First-principles data

PET-MAD-S 1.6 (machine-learned potential) gives NbV5Ir2 (space group P-4m2) an energy of formation of -0.5 eV per atom.